compound  case  theory  remark  result
the gas-phase reaction Si(CH3)3(N(C(CH3)(NCH(CH3)2))(CH(CH3)2)) → Si(CH3)3(N(C(CH3)(NH))(CH(CH3)2)) + CH3CHCH2  -  PBE0-D3(BJ)  the same calculation in ωB97M-V missed its lab check on main-group barriers  activation enthalpy at 298 K (one step) 260.9 kJ/mol; activation entropy at 298 K and 1 bar (one step) -3 J/(mol K)
gas-phase reaction AlCl2(NEtMe) → AlHCl2 + MeN=CHMe  -  PBE0-D3(BJ)  not checked against measurements; the saddle lies below the separated products  activation enthalpy at 298 K (one step) 134.9 kJ/mol; activation entropy at 298 K and 1 bar (one step) -11 J/(mol K)
gas-phase abstraction Ir(MeCp)(chd) + OH → Ir(cyclo[C(CH2)CHCHCHCH])(chd) + H2O  chd: 1,3-cyclohexadiene  PW6B95-D3(BJ)//ωB97X-D3(BJ)  the same calculation in ωB97M-V missed its lab check on activation energies  activation enthalpy at 298 K (from separated reactants, doublet path) -16.4 kJ/mol
gas-phase reaction SnMe3(NHiPr) → SnMe3(NH2) + propene  -  ωB97M(2)//PBE0-D3(BJ)  not checked against measurements  activation enthalpy at 298 K (one step) 267.1 kJ/mol
gas-phase reaction ZnH(SMe) → Zn + MeSH  -  CCSD(T)//PBE0-D3(BJ)  not checked against measurements  activation enthalpy at 298 K (one step) 246.1 kJ/mol
gas-phase reaction Ag(NEt2) → Ag(NHEt) + C2H4  -  ωB97M(2)//PBE0-D3(BJ)  not checked against measurements; the program warned about an electronic state  activation enthalpy at 298 K (one step) 220.6 kJ/mol
gas-phase protolysis RhCp(CO)2 + N2H4 → Rh(NH2NH)(CO)2 + CpH  -  ωB97M-V//ωB97X-D3(BJ)  this method missed its lab check on activation energies  activation enthalpy at 298 K (from separated reactants, singlet path) 126.2 kJ/mol
the gas-phase reaction Ga(OMe)3 + H2S → Ga(OMe)2(SH) + MeOH  -  ωB97M-V//PBE0-D3(BJ)  not checked against measurements; the reactants first form a complex; the barrier from the reactants' complex may be much higher  activation enthalpy at 298 K (one step, from separated reactants) -19.3 kJ/mol; Gibbs energy of activation at 298 K and 1 bar (one step, from separated reactants) 28 kJ/mol; Gibbs energy of activation at 500 K and 1 bar (one step, from separated reactants) 60 kJ/mol; Gibbs energy of activation at 700 K and 1 bar (one step, from separated reactants) 91 kJ/mol
gas-phase reaction SiH2Me2 → SiHMe + CH4  -  ωB97M(2)//PBE0-D3(BJ)  the same calculation in ωB97M-V missed its lab check  activation enthalpy at 298 K (one step) 316.1 kJ/mol
gas-phase reaction ZnHEt → ZnH2 + C2H4  -  ωB97M(2)//PBE0-D3(BJ)  not checked against measurements  activation enthalpy at 298 K (one step) 186.5 kJ/mol
gas-phase reaction HfCpCl3 + Si(CH3)(OSiH3)3 → Hf(CH3)Cl3 + Si(OSiH3)3(cyclo[CHCHCHCHCH])  second reactant: a molecular model of a methyl; surface modeled: a low-k organosilicate  r2SCAN-D4//ωB97X-D3(BJ)  not checked against measurements; another of the model's groups binds in the highest saddle, which may lie too low; part of the path wasn't followed, so the barrier may be higher  activation enthalpy at 298 K (from separated reactants, singlet path) 222.1 kJ/mol
gas-phase reaction WO2Br2 + SiH4 → WO2HBr + SiH3Br  -  ωB97M-V//PBE0-D3(BJ)  not checked against measurements  activation enthalpy at 298 K (one step, from separated reactants) 107.2 kJ/mol; Gibbs energy of activation at 298 K and 1 bar (one step, from separated reactants) 148 kJ/mol; Gibbs energy of activation at 500 K and 1 bar (one step, from separated reactants) 177 kJ/mol; Gibbs energy of activation at 700 K and 1 bar (one step, from separated reactants) 207 kJ/mol
reaction of WOF4 with CH3OH to form WO(CH3O)F3 and HF in the gas phase  -  PW6B95-D3(BJ)//ωB97X-D3(BJ)  the same calculation in ωB97M-V missed its lab check on activation energies  activation enthalpy at 298 K (from separated reactants, singlet path) 0.0 kJ/mol
gas-phase reaction between SiCl4 and SiF2 yielding the insertion product SiCl3SiClF2  -  r2SCAN-D4//ωB97X-D3(BJ)  the same calculation in ωB97M-V missed its lab check on activation energies  activation enthalpy at 298 K (from separated reactants, singlet path) 48.1 kJ/mol
gas-phase reaction tmeda → CH3N(CH3)CHCH2 + HN(CH3)2  tmeda: tetramethylethylenediamine  rev-vdW-DF2//PBE0-D3(BJ)  the same calculation in ωB97M-V missed its lab check on main-group barriers  activation enthalpy at 298 K (one step) 236.7 kJ/mol
gas-phase reaction ZrCp(NMe2)3 + NH3 → ZrCp(NH2)(NMe2)2 + HNMe2  -  PBE0-D3(BJ)  not checked against measurements; the barrier from the reactants' complex may be much higher  activation enthalpy at 298 K (one step, from separated reactants) 19.0 kJ/mol; activation entropy at 298 K and 1 bar (one step, from separated reactants) -175 J/(mol K)
bimolecular gas-phase abstraction step SiH3 + SiHCl3 → SiH3Cl + SiHCl2  -  PBE0-D3(BJ)//ωB97X-D3(BJ)  the same calculation in ωB97M-V missed its lab check on activation energies  activation enthalpy at 298 K (from separated reactants, doublet path) 59.1 kJ/mol
gas-phase reaction AlMe2Cl + NH3 → AlMeCl(NH2) + CH4  -  ωB97M(2)//PBE0-D3(BJ)  not checked against measurements; the barrier from the reactants' complex may be much higher  activation enthalpy at 298 K (one step, from separated reactants) 22.0 kJ/mol
the gas-phase reaction As(NEt2)3 → As(NHEt)(NEt2)2 + C2H4  -  ωB97M-V//PBE0-D3(BJ)  not checked against measurements  activation enthalpy at 298 K (one step) 264.6 kJ/mol; Gibbs energy of activation at 298 K and 1 bar (one step) 265 kJ/mol; Gibbs energy of activation at 500 K and 1 bar (one step) 265 kJ/mol; Gibbs energy of activation at 700 K and 1 bar (one step) 264 kJ/mol
gas-phase reaction Ru(CH2CHCH2)2(cod) → RuH(CH2CHCH2)(cod) + CH2CCH2  cod: 1,5-cyclooctadiene  PBE0-D3(BJ)//ωB97M-V  the same calculation in ωB97M-V missed its lab check on main-group barriers; the saddle lies below the separated products; a bond opens before this saddle, over an unknown barrier  activation enthalpy at 298 K (one step) 136.6 kJ/mol
the gas-phase reaction InH2(NEt2) → InH2(NHEt) + C2H4  -  ωB97M-V//PBE0-D3(BJ)  not checked against measurements  activation enthalpy at 298 K (one step) 273.8 kJ/mol; Gibbs energy of activation at 298 K and 1 bar (one step) 273 kJ/mol; Gibbs energy of activation at 500 K and 1 bar (one step) 273 kJ/mol; Gibbs energy of activation at 700 K and 1 bar (one step) 272 kJ/mol
gas-phase reaction B(NEt2)3 + H2S → B(NEt2)2(SH) + HNEt2  -  PBE0-D3(BJ)  not checked against measurements; the barrier from the reactants' complex may be much higher  activation enthalpy at 298 K (one step, from separated reactants) 65.3 kJ/mol; activation entropy at 298 K and 1 bar (one step, from separated reactants) -161 J/(mol K)
the gas-phase reaction SiH2(NEt2)2 + H2O → SiH(NEt2)2(OH) + H2  -  ωB97M-V//PBE0-D3(BJ)  not checked against measurements; the barrier from the reactants' complex may be much higher  activation enthalpy at 298 K (one step, from separated reactants) 115.9 kJ/mol; Gibbs energy of activation at 298 K and 1 bar (one step, from separated reactants) 166 kJ/mol; Gibbs energy of activation at 500 K and 1 bar (one step, from separated reactants) 200 kJ/mol; Gibbs energy of activation at 700 K and 1 bar (one step, from separated reactants) 234 kJ/mol
gas-phase reaction SiCl3(CH2CH2CH3) + SiH3NHSiH3 → SiCl2(N(SiH3)2)(CH2CH2CH3) + HCl  second reactant: a molecular model of an imide bridge; surface modeled: silicon nitride  PBE0-D3(BJ)//ωB97X-D3(BJ)  not checked against measurements; part of the path wasn't followed, so the barrier may be higher  activation enthalpy at 298 K (from separated reactants, singlet path) 62.5 kJ/mol
vapor-phase ligand metathesis of TaCl5 with Si2H6 giving TaHCl4 and SiH3SiH2Cl  -  PW6B95-D3(BJ)//ωB97X-D3(BJ)  not checked against measurements  activation enthalpy at 298 K (from separated reactants, singlet path) 67.7 kJ/mol
the gas-phase addition MoO2Br2 + H2 → MoH(O)(OH)Br2  -  PBE0-D3(BJ)//ωB97X-D3(BJ)  not checked against measurements  activation enthalpy at 298 K (from separated reactants, singlet path) 162.0 kJ/mol
gas-phase reaction SiF2I2 → SiF2 + I2  -  ωB97M(2)//PBE0-D3(BJ)  the same calculation in ωB97M-V missed its lab check on main-group barriers  activation enthalpy at 298 K (one step) 349.2 kJ/mol
gas-phase ligand exchange Ru(C2H5)Cp(CO)2 + SiH2Cl2 → RuCpCl(CO)2 + SiH2ClCH2CH3  -  ωB97M-V//ωB97X-D3(BJ)  not checked against measurements; part of the path wasn't followed, so the barrier may be higher  activation enthalpy at 298 K (from separated reactants, singlet path) 122.3 kJ/mol
gas-phase reaction SiH3Cl → SiH2 + HCl  -  ωB97M-V  not checked against measurements; the saddle lies below the separated products  activation enthalpy at 298 K (one step) 302.8 kJ/mol; Gibbs energy of activation at 298 K and 1 bar (one step) 298 kJ/mol; Gibbs energy of activation at 500 K and 1 bar (one step) 294 kJ/mol; Gibbs energy of activation at 700 K and 1 bar (one step) 291 kJ/mol; activation entropy at 298 K and 1 bar (one step) 17 J/(mol K)
the gas-phase reaction Hf(CH3)2Cp2 + Si(OH)(CH3)(OSiH3)2 → Hf(OSi(CH3)(OSiH3)2)(CH3)2Cp + CpH  second reactant: a molecular model of a silanol beside a methyl; surface modeled: a low-k organosilicate  PBE0-D3(BJ)//ωB97X-D3(BJ)  not checked against measurements; part of the path wasn't followed, so the barrier may be higher  activation enthalpy at 298 K (from separated reactants, singlet path) 47.4 kJ/mol
gas-phase oxygen transfer MoO2(acac)2 + CO → MoO(acac)2 + CO2  acac: acetylacetonate  PBE0-D3(BJ)//ωB97X-D3(BJ)  the same calculation in ωB97M-V missed its lab check on activation energies; spin-contaminated  activation enthalpy at 298 K (from separated reactants, singlet path) 100.4 kJ/mol
gas-phase reaction MoO2Br2 + SiH(NH2)3 → MoH(O)(OSi(NH2)3)Br2  second reactant: a molecular model of a hydride on nitride; surface modeled: silicon nitride  PBE0-D3(BJ)//ωB97X-D3(BJ) (ωB97X-V for some structures)  not checked against measurements; another of the model's groups binds in the highest saddle, which may lie too low  activation enthalpy at 298 K (from separated reactants, singlet path) 9.3 kJ/mol